Within r2SCAN, Rb2AcYTe4 (rubidium actinium yttrium telluride) in P2/m is found to have an εs of 12.

InGa4N5 (indium gallium nitride) in I-4m2 was studied in r2SCAN, where its εs equals 11.

Na2LiTl2Br5 in C2/m was studied in PBEsol, where its εs equals 16.

Rb2HfBr4I2 in C2/m (-1.2% uniaxial strain along [010]) was studied in PBEsol, where its εs equals 8.

Within r2SCAN, Ba2CN2BrI in Cm is found to have an εs of 9.

Within PBEsol, KSrP (potassium strontium phosphide) in F-43m is found to have an εs of 10.

Ba2SrO3 in P-3m1 was studied in PBEsol, where its εs equals 49.

LaNbS4 (lanthanum niobium sulfide) in P2/c was studied in PBEsol (remark: doubtful), where its εs equals 23.

Within PBEsol, Au2SiS3 in Cc is found to have an εs of 12.

Within r2SCAN, Li2TlAlSe4 (lithium thallium aluminum selenide) in I-4 (-2% biaxial strain parallel to (001)) is found to have an εs of 10.

Within r2SCAN, Sr2ScSbO6 in I4/m is found to have an εs of 20. As measured, Sr2ScSbO6 (tetragonal) has a static permittivity of 12.5 (at 1 MHz).

Within r2SCAN, CsLiSnBr4Cl2 in C2 is found to have an εs of 6.

Within PBEsol, RbLi2Sb (rubidium lithium antimonide) in Fm-3m is found to have an εs of 21.

ScHfTaO6 in P42nm (+1.5% uniaxial strain along [100]) was studied in PBEsol, where its εs equals 34.

Fr2RbH3 in I4/mmm (-2% biaxial strain in the (100) plane) was studied in PBEsol, where its εs equals 11.

Within r2SCAN, CsSeO4 in P-1 is found to have an εs of 6.

LaSc5O9 (lanthanum scandium oxide) in Cm (uniaxial [010] strain of -2.4%, laterally clamped) was studied in r2SCAN, where its εs equals 21.

KC2S2 in I4/mmm was studied in PBEsol, where its εs equals 6.

Within PBEsol, Ba2Bi2O2Se3 in C2/m is found to have an εs of 36.

Sr2La2O2Te3 in C2/m was studied in r2SCAN, where its εs equals 16.

Sr2Sc2O5 (strontium scandium oxide) in C2/m was studied in r2SCAN, where its εs equals 13.

CaAl2Se4 (calcium aluminum selenide) in I422 was studied in r2SCAN+D3(BJ)-ATM, where its εs equals 13.

Within r2SCAN, AgZnVS4 (silver zinc vanadium sulfide) in I-4 (remark: doubtful) is found to have an εs of 14.

Within PBEsol, LiHgBiF6 in P3 (-0.5% uniaxial strain along [0001]) is found to have an εs of 28.

Within r2SCAN, CsRb2AgF4 (cesium rubidium silver fluoride) in Imm2 is found to have an εs of 7.

Within r2SCAN, CsK2InCl6 (cesium potassium indium chloride) in R3 ((0001) in-plane biaxial strain of +2%, no out-of-plane cell relaxation) is found to have an εs of 6.

Within r2SCAN+D4, GaN in R3m (+1.6% biaxial strain in the (0001) plane) is found to have an εs of 10. As measured, unstrained GaN (P63mc) has a static permittivity of 9 (300 K).

K2TeBr4 in I4/mmm was studied in LDA, where its εs equals 8.

Sr2BN2H in R-3m was studied in PBEsol, where its εs equals 10.

Within PBEsol, ScIn2AlN4 (scandium indium aluminum nitride) in Amm2 is found to have an εs of 12.

RbKH2Cl4 in I422 was studied in PBEsol, where its εs equals 8.

Within r2SCAN+D3(BJ), Al2SiO5 in Cmcm is found to have an εs of 11. Experiment gives Al2SiO5 (sillimanite, Pnma) a static permittivity of 4.8 (radio frequency).